Crystal & Symmetry & Case & Theory & Remark & Result & experiment \\
\hline
CsF$_6$KPb & P3m1 & under biaxial strain of -1% in the (0001) plane & SevenNet-0 (machine-learned potential) & - & strain energy 0.459 meV/atom; average in-plane stress (tensile positive) -0.377 GPa & - \\
AgNO3 & R-3c & - & SevenNet-l3i5 (machine-learned potential) & without LO-TO splitting & highest phonon wavenumber at q = 0 (without LO–TO splitting) 1277 cm⁻¹ & - \\
Ag$_2$CdPt & P$\bar{6}$m2 & - & RPA@r2SCAN & - & formation energy from the elements -0.04 eV per atom & - \\
CaGeInRh$_3$ & P$\bar{6}$m2 & - & r²SCAN & - & mean atomic volume 18.5 Å3/atom & - \\
I$_3$PbRb & I4/mcm & - & PBEsol & - & hole effective mass (harmonic mean over directions) 0.205 m0 & - \\
Rh2NiSb & I4/mmm & - & TASK & - & magnetic moment 0.24 μ_B/atom & - \\
AsF$_6$Fe & R$\bar{3}$ & - & GW (G0W0 from HSE06) & not the ground state & calculated energy band gap 4.84 eV & - \\
Cs$_3$LaS$_6$Sc$_2$ & Cm & - & WC & - & enthalpy of mixing ΔH$_{mix}$ from the R3m end members CsScS$_2$ and CsLaS$_2$ 18.77 meV/atom & - \\
GaAl4As5 & R3m & - & PET-OMAD-S+D3(BJ) (machine-learned potential) & - & formation energy from the elements -0.34 eV per atom & - \\
COY$_2$ & R$\bar{3}$m & - & BEEF-vdW & - & mean atomic volume 15.5 Å3/atom & - \\
Ge$_3$Se$_8$Sn & C2 & - & HSE06 & doubtful: it includes the strain energy of another functional's geometry & enthalpy of mixing ΔH$_{mix}$ from the I$\bar{4}$2d end members GeSe$_2$ and SnSe$_2$ 0.146 meV/atom & - \\
IrPtCu2 & P4mm & on the lattice of IrNiCu2 & revTPSS & - & average DOS within approximately ±0.2 eV of the Fermi level 0.815 states/eV per atom; average Fermi velocity 3.822 10⁵ m/s & - \\
Al$_4$PdSi & I4$_1$/amd & - & SevenNet-0 (machine-learned potential) & - & formation energy from the elements -0.35 eV per atom & - \\
AsB$_4$N$_2$P & R3m & - & optB88-vdW & doubtful: the gap is so narrow that the bands may be crossed or inverted & calculated smallest direct gap 0.843 eV & - \\
Nb$_3$Pt$_2$ & I4/mmm & - & PET-OMat-S (machine-learned potential) & - & G$_H$ 62.26 GPa; E$_{Hill}$ 169.9 GPa; second-order elastic constant C$_{11}$ 377.6 GPa; second-order elastic constant C$_{12}$ 99.17 GPa; second-order elastic constant C$_{13}$ 143.1 GPa; second-order elastic constant C$_{33}$ 350.3 GPa & - \\
Be$_5$NbO$_6$ & C2/m & - & HSE06 & doubtful: a missing or small moment may come from starting with too little spin, or none & calculated energy band gap 0.00 eV & - \\
PdCuAl2 & Fm-3m & - & SevenNet-0 (machine-learned potential) & - & formation energy from the elements -0.55 eV per atom & - \\
Ba$_2$O$_5$Sc$_2$ & P4/mmm & - & WC & - & calculated energy band gap 1.55 eV & - \\
Cd$_5$S$_4$Se$_2$Zn & P3m1 & - & PET-OMAD-S+D3(BJ) (machine-learned potential) & - & bulk modulus B 63 GPa & - \\
NiPtSi$_2$ & Pmc2$_1$ & - & r2SCAN-L & - & average DOS within approximately ±0.2 eV of the Fermi level 0.249 states/eV per atom & - \\
CuGa$_2$LiSSe$_3$ & Cm & - & PBEsol & - & hole effective mass (harmonic mean over directions) 0.357 m0; G$_H$ 25.24 GPa; E$_{Hill}$ 66.01 GPa; highest Γ-point phonon frequency of the simulation cell 423.4 cm⁻¹; enthalpy of mixing ΔH$_{mix}$ from the I$\bar{4}$2m end members LiCuGa$_2$Se$_4$ and LiCuGa$_2$S$_4$ 2.363 meV/atom; Voigt-Reuss-Hill Poisson ratio ν$_{VRH}$ 0.308 & - \\
W2Se2STe & Cm & - & rVV10 & - & bulk modulus B 49 GPa & - \\
GeHfO$_7$SiSn & P1 & - & AK13 & - & calculated smallest direct gap 4.101 eV & - \\
AlGaO$_8$Sb$_2$ & P2 & under biaxial strain of -0.5% in the (001) plane & r²SCAN & - & strain energy 0.644 meV/atom; average in-plane stress (tensile positive) -2.023 GPa & - \\
MgMoN$_2$ & P6$_3$/mmc & under uniaxial strain of +1% in the [0001] direction & BEEF-vdW & - & strain energy 1.420 meV/atom; longitudinal stress in uniaxial tension (+) or compression (−) 4.817 GPa & - \\
CuOScSe & P4/nmm & - & SCAN+rVV10 & doubtful & hole effective mass (harmonic mean over directions) 0.598 m0 & - \\
Mg$_2$SSe & R$\bar{3}$m & - & RS-DDH & - & calculated smallest direct gap 3.904 eV & - \\
Cd$_4$HgSSeTe$_3$ & Cm & - & PBEsol & - & aggregate shear-wave velocity V$_S$ 1.553 km s⁻¹; θ$_D$ from elastic constants 165.8 K & - \\
Ca$_2$GaSi$_3$ & Pmm2 & - & mBEEF & - & calculated energy band gap 0.00 eV & - \\
AlInSi$_2$Sr$_2$Zn$_4$ & C2 & - & vdW-DF-C09 & - & formation energy from the elements -0.33 eV per atom & - \\
tetragonal HfO$_2$ & - & - & PET-OMAD-S (machine-learned potential) & - & bulk modulus B 182 GPa & HfO2 (PbCl2 type, Pnma): bulk modulus = 340 GPa \\
AlAs$_4$GaInV & Pm & - & PBEsol & without LO-TO splitting & highest phonon wavenumber at q = 0 (without LO–TO splitting) 344 cm⁻¹ & - \\